First-principles data

Compound & Space group & Method & Result \\
\hline
BaSn₂Bi & Cmcm & r2SCAN+rVV10 & Re εr at 633 nm wavelength 2.3; imaginary part of the relative permittivity at 633 nm 22 \\
RbGdMnS3 & Cmcm & r2SCAN+rVV10 & separation of the two highest valence bands in the VBM spin channel 0.00 eV \\
Ta₂CrSi₆ & C222 & DFT (r2SCAN) & elastic tensor component C44 146 GPa; elastic tensor component C55 146 GPa; elastic tensor component C66 164 GPa \\
La₅ZnSn₂ & I4/mcm & DFT (r2SCAN) & K0 41 GPa \\
MgAu₂Al & P4/mmm & DFT (r2SCAN) & average Bader volume of Mg 5.8 Å3; average Bader volume of Au 27.3 Å3; average Bader volume of Al 6.8 Å3 \\
CsKHg₂Sb₂ & P-3m1 & r2SCAN+rVV10 & Hg-5d N(EF) per eV per Hg atom 0.006; Sb-5s N(EF) per eV per Sb atom 0.00; Sb-5p N(EF) per eV per Sb atom 0.071 \\
Hf₂ZnGe & P2₁/m & DFT (r2SCAN) & plasma energy 4.12 eV; vF,rms 4.94 ×10⁵ m/s; λ × ρ0 14.8 ×10⁻¹⁶ Ω m²; lowest Drude plasma frequency 2.63 eV; largest principal plasma frequency 5.67 eV; product of resistivity and electron mean free path along the most favourable axis 7.61 ×10⁻¹⁶ Ω m² \\
K2MgPu2Se6 & C2/m & r2SCAN+rVV10 & valence-band hole effective mass at an angle of 4° to a 1.4 m_e; b-axis hole effective mass 4.1 m_e; m* of holes at 4° from the normal to (001) 14 m_e \\